First-principles data

Compound; Space group; Theory; Result
C15 HfCo2; Fd-3m; PBE0; "μ_spin(Hf) 0.35 μB; μ_spin(Co) 2.02 μB"
C15 HfZn2; Fd-3m; r²SCAN; μ_spin(Hf) 0.61 μB
C14 HfMn2; P6_3/mmc, hexagonal; revPBE+D3; "μ_spin(Hf) 0.10 μB; μ_spin(Mn) 1.03 μB"